F-covered Al(110) at a coverage of 4.4 F atoms/nm², starting from the clean surface, removal of one surface atom as AlF(g), 0.90 nm² cell / rev-vdW-DF2//r²SCAN+rVV10 (remark: not checked against measurements; a rebuilt layer, which a real surface needn't reach; an upper bound) / ΔE_removal at the most favorable site found, with any ligands drawn from the surface: 2.14 eV
surface obtained by adsorbing 10.0 HF per nm² on bare a-HfO₂, removal of one surface atom as H2O(g), 1.20 nm² cell / rev-vdW-DF2//r²SCAN+rVV10 (remark: not checked against measurements; a rebuilt layer, which a real surface needn't reach; an upper bound; one patch of a glass that a learned potential made) / ΔE_removal at the most favorable site found, with any ligands drawn from the surface: 1.15 eV
clean p(2×2)-reconstructed Si(100) surface with asymmetric (buckled) dimers after uptake of 10.2 Cl atoms/nm², removal of one surface atom as SiCl3(g), 1.18 nm² cell / HSE06//r²SCAN+rVV10 (remark: not checked against measurements; a rebuilt layer, which a real surface needn't reach; an upper bound) / ΔE_removal at the most favorable site found, with any ligands drawn from the surface: 2.36 eV
Br-covered Pt(111) at a coverage of 5.0 Br atoms/nm², starting from the clean surface, removal of one surface atom as PtBr4(g), 0.80 nm² cell / RPBE//r²SCAN+rVV10 (remark: not checked against measurements; an upper bound; r2SCAN+rVV10's magnetism here may be an artefact) / ΔE_removal at the most favorable site found, with any ligands drawn from the surface: 3.96 eV
rearranged form of bare C54-TiSi2(001), after adsorbing 7.7 Cl per nm², removal of one surface atom as SiCl4(g), 1.57 nm² cell / rev-vdW-DF2//r²SCAN+rVV10 (remark: not checked against measurements; a rebuilt layer, which a real surface needn't reach; an upper bound) / ΔE_removal at the most favorable site found, with any ligands drawn from the surface: 2.70 eV
HCl-adsorbed GaN(101̄0) (surface density 3.0 HCl nm⁻², no preadsorbed species), removal of one surface atom as NH3(g), 0.99 nm² cell / HSE06//r²SCAN+rVV10 (remark: not checked against measurements; an upper bound) / ΔE_removal at the most favorable site found, with any ligands drawn from the surface: 5.68 eV
SnO₂(110) (rutile, initially clean) following 1:2 O-to-Cl exchange of 3.1 O/nm², removal of one surface atom as SnCl4(g), 1.29 nm² cell / rev-vdW-DF2//r²SCAN+rVV10 (remark: not checked against measurements; an upper bound; sensitive to the slab's thickness) / ΔE_removal at the most favorable site found, with any ligands drawn from the surface: 3.94 eV
initially bare rutile TiO2(110), after replacing 2.6 O per nm² by 2 F each, removal of one surface atom as TiF4(g), 1.15 nm² cell / r²SCAN+rVV10 (remark: not checked against measurements; an upper bound; sensitive to the slab's thickness) / ΔE_removal at the most favorable site found, with any ligands drawn from the surface: 5.10 eV
clean p(2×2)-reconstructed Ge(100) surface with asymmetric (buckled) dimers after uptake of 9.4 H atoms/nm², removal of one surface atom as GeH4(g), 1.28 nm² cell / rev-vdW-DF2//r²SCAN+rVV10 (remark: not checked against measurements; a rebuilt layer, which a real surface needn't reach; an upper bound) / ΔE_removal at the most favorable site found, with any ligands drawn from the surface: 2.95 eV
Cl-covered Mo(100) at a coverage of 1.3 Cl atoms/nm², starting from the clean surface, removal of one surface atom as Mo(g), 0.79 nm² cell / rev-vdW-DF2//r²SCAN+rVV10 (remark: not checked against measurements; a rebuilt layer, which a real surface needn't reach; an upper bound; r2SCAN+rVV10's magnetism here may be an artefact) / ΔE_removal at the most favorable site found, with any ligands drawn from the surface: 7.07 eV
initially bare RuAl(110), after adsorbing 1.0 I per nm², removal of one surface atom as Ru(g), 1.00 nm² cell / r²SCAN+rVV10 (remark: not checked against measurements; an upper bound; its electronic state is in doubt; r2SCAN+rVV10's magnetism here may be an artefact) / ΔE_removal at the most favorable site found, with any ligands drawn from the surface: 7.46 eV
initially bare diamond(100), with symmetric dimers (2×1), after adsorbing 23.7 H per nm², removal of one surface atom as CH3(g), 1.01 nm² cell / r²SCAN+rVV10 (remark: not checked against measurements; a rebuilt layer, which a real surface needn't reach; an upper bound; r2SCAN+rVV10's magnetism here may be an artefact) / ΔE_removal at the most favorable site found, with any ligands drawn from the surface: 3.88 eV
Cl-terminated Si₀.₅Ge₀.₅(100)-(2×1) (one Cl per dimer atom) after adsorption of 13.1 O atoms/nm², removal of one surface atom as SiCl2(g), 1.23 nm² cell / r²SCAN+rVV10 (remark: not checked against measurements; a rebuilt layer, which a real surface needn't reach; an upper bound; one random arrangement of the alloy) / ΔE_removal at the most favorable site found, with any ligands drawn from the surface: 4.47 eV
HCl-adsorbed MgO(100) (surface density 8.5 HCl nm⁻², no preadsorbed species), removal of one surface atom as MgCl2(g), 1.41 nm² cell / HSE06//r²SCAN+rVV10 (remark: not checked against measurements; a rebuilt layer, which a real surface needn't reach; an upper bound) / ΔE_removal at the most favorable site found, with any ligands drawn from the surface: 3.23 eV
O-covered Cu(110) at a coverage of 11.2 O atoms/nm², starting from the clean surface, removal of one surface atom as CuO(g), 0.72 nm² cell / rev-vdW-DF2//r²SCAN+rVV10 (remark: not checked against measurements; a rebuilt layer, which a real surface needn't reach; an upper bound; r2SCAN+rVV10's magnetism here may be an artefact) / ΔE_removal at the most favorable site found, with any ligands drawn from the surface: 5.78 eV
rearranged form of amorphous Si3N4 with NH2 and NH, after replacing 3.4 NH2 per nm² by F, removal of one surface atom as SiF4(g), 1.16 nm² cell / r²SCAN+rVV10 (remark: not checked against measurements; an upper bound; one patch of a glass that a learned potential made) / ΔE_removal at the most favorable site found, with any ligands drawn from the surface: 10.63 eV
(010) surface of β-Ga₂O₃, hydroxylated with 5.8 terminal and 5.8 bridging OH groups per nm², following adsorption of 0.7 HF per nm², removal of one surface atom as H2O(g), 1.37 nm² cell / RPBE//r²SCAN+rVV10 (remark: not checked against measurements; an upper bound) / ΔE_removal at the most favorable site found, with any ligands drawn from the surface: 0.25 eV
initially bare Ni(111), after adsorbing 14.4 S per nm², removal of one surface atom as Ni(g), 0.62 nm² cell / rev-vdW-DF2//r²SCAN+rVV10 (remark: not checked against measurements; a rebuilt layer, which a real surface needn't reach; an upper bound; its electronic state is in doubt) / ΔE_removal at the most favorable site found, with any ligands drawn from the surface: 4.90 eV
initially bare NiSi(010), in the setting Pnma, whose b is the shortest axis, after adsorbing 3.5 Br per nm², removal of one surface atom as NiBr2(g), 1.13 nm² cell / RPBE//r²SCAN+rVV10 (remark: not checked against measurements; a rebuilt layer, which a real surface needn't reach; an upper bound; the starting surface has a lower form) / ΔE_removal at the most favorable site found, with any ligands drawn from the surface: 3.42 eV
fluorinated wurtzite ZnO(0001) (5.6 bridging F/nm²) after substitution of 0.9 O/nm² by 2 F each, removal of one surface atom as ZnF2(g), 1.08 nm² cell / rev-vdW-DF2//r²SCAN+rVV10 (remark: not checked against measurements; a rebuilt layer, which a real surface needn't reach; an upper bound; the polar slab has an unscreened field) / ΔE_removal at the most favorable site found, with any ligands drawn from the surface: 3.68 eV
4H-SiC(0001), with one H on each top Si atom, after adsorbing 6.1 O per nm², removal of one surface atom as SiO(g), 0.98 nm² cell / rev-vdW-DF2//r²SCAN+rVV10 (remark: not checked against measurements; a rebuilt layer, which a real surface needn't reach; an upper bound; on the hexagonally stacked one of this polytype's two terraces; this coverage is unstable against its neighbours, or a lower structure was missed) / ΔE_removal at the most favorable site found, with any ligands drawn from the surface: 9.00 eV
initially bare TiN(100) with 2.8 N per 100 Å² replaced by O, removal of one surface atom as TiO2(g), 0.71 nm² cell / r²SCAN+rVV10 (remark: not checked against measurements; an upper bound) / ΔE_removal at the most favorable site found, with any ligands drawn from the surface: 10.62 eV
initially bare Ag(100), after adsorbing 18.1 Cl per nm², removal of one surface atom as AgCl(g), 1.33 nm² cell / RPBE//r²SCAN+rVV10 (remark: not checked against measurements; a rebuilt layer, which a real surface needn't reach; an upper bound) / ΔE_removal at the most favorable site found, with any ligands drawn from the surface: 1.15 eV
pristine monoclinic ZrO₂(1̄11) slab after adding 5.3 HCl per nm² as adsorbate, removal of one surface atom as ZrCl4(g), 1.33 nm² cell / rev-vdW-DF2//r²SCAN+rVV10 (remark: not checked against measurements; a rebuilt layer, which a real surface needn't reach; an upper bound) / ΔE_removal at the most favorable site found, with any ligands drawn from the surface: 5.54 eV
HF-adsorbed AlN(101̄0) (surface density 3.2 HF nm⁻², no preadsorbed species), removal of one surface atom as AlF3(g), 0.93 nm² cell / HSE06//r²SCAN+rVV10 (remark: not checked against measurements; an upper bound) / ΔE_removal at the most favorable site found, with any ligands drawn from the surface: 7.05 eV
initially bare NiAl(110), after adsorbing 1.1 I per nm², removal of one surface atom as Ni(g), 0.92 nm² cell / RPBE//r²SCAN+rVV10 (remark: not checked against measurements; an upper bound) / ΔE_removal at the most favorable site found, with any ligands drawn from the surface: 4.93 eV
rearranged OH-bearing amorphous InGaZnO₄ slab with 6.9 Br atoms per nm² in place of OH, removal of one surface atom as ZnBr2(g), 1.16 nm² cell / r²SCAN+rVV10 (remark: not checked against measurements; a rebuilt layer, which a real surface needn't reach; an upper bound; one patch of a glass that a learned potential made) / ΔE_removal at the most favorable site found, with any ligands drawn from the surface: 2.74 eV
initially bare W(110), after adsorbing 21.2 F per nm², removal of one surface atom as WF5(g), 0.85 nm² cell / RPBE//r²SCAN+rVV10 (remark: not checked against measurements; a rebuilt layer, which a real surface needn't reach; an upper bound) / ΔE_removal at the most favorable site found, with any ligands drawn from the surface: 0.91 eV
hydroxylated bixbyite In2O3(111), with 3.4 bridging OH per nm², after replacing 2.3 OH per nm² by Cl, removal of one surface atom as InCl3(g), 1.78 nm² cell / HSE06//r²SCAN+rVV10 (remark: not checked against measurements; an upper bound) / ΔE_removal at the most favorable site found, with any ligands drawn from the surface: 7.12 eV
hydroxylated (0001) face of hexagonal-phase La₂O₃ in a rearranged configuration with OH, after adsorbing 0.8 molecules of HF per square nanometer, removal of one surface atom as H2O(g), 1.20 nm² cell / HSE06//r²SCAN+rVV10 (remark: not checked against measurements; a rebuilt layer, which a real surface needn't reach; an upper bound) / ΔE_removal at the most favorable site found, with any ligands drawn from the surface: 1.23 eV
single-layer MoS₂ sheet with 2.9 sulfur atoms removed per square nanometer and 2 O put in place of each, removal of one surface atom as SO(g), 1.40 nm² cell / HSE06//r²SCAN+rVV10 (remark: not checked against measurements; a rebuilt layer, which a real surface needn't reach; an upper bound; this coverage is unstable against its neighbours, or a lower structure was missed) / ΔE_removal at the most favorable site found, with any ligands drawn from the surface: 1.39 eV
initially bare α-quartz SiO2(0001), closed by siloxane bridges, after adsorbing 7.0 HBr per nm², removal of one surface atom as SiBr4(g), 1.44 nm² cell / r²SCAN+rVV10 (remark: not checked against measurements; a rebuilt layer, which a real surface needn't reach; an upper bound) / ΔE_removal at the most favorable site found, with any ligands drawn from the surface: 1.63 eV